Calculated properties

Q: What does DFT-r2SCAN give for CsTh2(PO4)3 (space group C2/c)?
A: The calculated band gap is 5.24 eV.

Experimentally, K2Si4O9 (phase not stated) has a formation enthalpy of -4315.8 kJ/mol (298 K).
Task: estimate the DFT-r2SCAN result for Si-wadeite (potassium tetrasilicate).
Answer: enthalpy of formation -2.86 eV atom⁻¹

Task: estimate the DFT-r2SCAN result for the (001) surface of LiRhGeO4 (space group Imma).
Answer: specific surface energy 1.53 J/m²

Task: estimate the DFT-HSE06 result for the bismuth gallium selenide BiGa$_{2}$Se$_{4}$ (space group P4/nnc).
Answer: valence band complexity factor N$_{v}$*K* from HSE06 1.9, smallest eigenvalue of the HSE06 hole effective mass tensor 0.97 m0, HSE06-calculated hole mass m$_{h}$ along the highest-mass direction 7.68 m0, minimum same-k energy spacing between the topmost valence band and the next near the valence band maximum in HSE06 0.00 eV, assured valence-band Fermi surface complexity factor N$_{v}$*K* from HSE06 1.9 and assured HSE06 hole DOS effective mass 2.05 m0

Task: estimate the r2SCAN+U result for the (121) face of terbium orthoferrite (space group Pnma).
Answer: specific surface energy 1.37 J/m²

Q: What does the Boltzmann equation for a metal (r2SCAN, scaled by Ziman's formula, with PBEsol's spin-orbit correction) give for SrCa2Ir (space group Pnma) (spin-orbit: if heavy)?
A: The Ziman resistivity ρ$_{e}$-ph at T = 77 K (r²SCAN plus SOC correction, if any) is 12.01 μΩ cm.

Q: What does r2SCAN+rVV10 give for Mg2HgCdS4 (space group I-42m)?
A: The calculated Kane energy at the minimum direct band gap is 5.42 eV.

Q: What does DFT-HSE06 give for the barium nickel oxide Ba$_{3}$NiO$_{4}$ (space group R$\bar{3}$c)?
A: The calculated lowest direct bandgap is 3.62 eV.